DFT-PBE gives TiSi₂O₆ in C2 (+2% biaxial strain parallel to (100)) a hole mass (harmonic mean over directions) of 2.530 m_e, an energy relative to the unstrained cell of 1.888 meV/atom and a mean in-plane stress, positive in tension of 0.950 GPa.
DFT-r2SCAN predicts that KBiGe₂O₆ in I-42m (lattice parameters set to KBiHf₂O₆ values) (remark: doubtful) has a hole mass (harmonic mean over directions) of 1.610 m_e.
RPBE predicts that SiGe in I-4m2 (-2.4% biaxial strain in the (001) plane) has a hole mass (harmonic mean over directions) of 0.134 m_e, an energy relative to the unstrained cell of 11.98 meV/atom and a mean in-plane stress, positive in tension of -3.641 GPa.
PBE+D3(BJ) gives AgCuO in Cmcm (+3% biaxial (100) strain at constant perpendicular cell length) a hole mass (harmonic mean over directions) of 0.948 m_e.
DFT-PBEsol predicts that MgCd₂Zn₃O₆ in Cm (+3.6% biaxial (100) strain at constant perpendicular cell length) has a hole mass (harmonic mean over directions) of 0.336 m_e and a mean in-plane stress, positive in tension of 8.274 GPa.
DFT-PBEsol predicts that Rb₄Ca₃CdCl₁₂ in Im-3m (+1.5% [001] uniaxial strain, lateral dimensions fixed) (remark: doubtful) has a hole mass (harmonic mean over directions) of 1.558 m_e.
DFT-PBE gives LiAgP₂S₆ in C2 (remark: doubtful) a hole mass (harmonic mean over directions) of 1.013 m_e.
DFT-PBEsol predicts that zinc-blende gallium mononitride has a hole mass (harmonic mean over directions) of 0.353 m_e. In experiments on GaN (P63mc), the hole mass is 0.6 m_e (density-of-states).
WC gives MgCdTe2 in P3m1 (+1.5% biaxial strain in the (0001) plane) a hole mass (harmonic mean over directions) of 0.262 m_e.
PBE+rVV10L predicts that MoSSe in P-6m2 (under +4.5% shear between [11-20] and [1-100]) has a hole mass (harmonic mean over directions) of 0.901 m_e, an energy relative to the unstrained cell of 9.125 meV/atom and a shear stress of 3.328 GPa.
TPSS gives HfSiO₄ (hafnium(IV) silicate) in P-3m1 a hole mass (harmonic mean over directions) of 1.368 m_e.
SCAN gives cubic perovskite cesium triiodogermanate a hole mass (harmonic mean over directions) of 0.050 m_e.